{"formula": "Al substituting for Si at the coincidence interface of Si-terminated CoSi2(111) with Si-terminated 3C-SiC(111)", "case": "most stable site, one solute atom per 1.10 nm², matched at 9:13 surface cells, rotated by 13.9°, SiC strained by 1.5% and 1.5%", "xc": "r²SCAN", "remark": "an idealized interface, with no sites tried inside the SiC", "shortest Al-Co distance from the solute [Å]": 2.41, "shortest Al-Si distance from the solute [Å]": 2.61, "Bader charge of the Al solute [e]": 2.21, "Voronoi volume of the Al solute [Å³]": 13.9}